Simulation summary

Task: estimate the PET-MAD-S 1.6 (machine-learned potential) result for CdHgS2 (space group Pmn21).
Answer: cell volume per atom 25.8 Å3/atom

Q: What does GGA-PBEsol give for Mo3W (space group P2/m)?
A: The shortest Mo–neighbor distance in the first coordination shell is 2.713 angstrom and the largest Mo–ligand distance in the first coordination shell is 2.720 angstrom.

Task: estimate the RPBE result for Sb2Ti2O7 (space group Fd-3m) (remark: doubtful: it includes the strain energy of another functional's geometry).
Answer: heat of formation -1.93 eV/atom

Task: estimate the r²SCAN result for KScF4 (space group I-4m2).
Answer: crystallographic density Dx 2.750 g/cc, mean nearest-neighbour distance 2.050 angstrom, a 7.687 angstrom, lattice parameter c 3.272 angstrom and mean distance between the scandium site and the 4 closest atoms 1.935 angstrom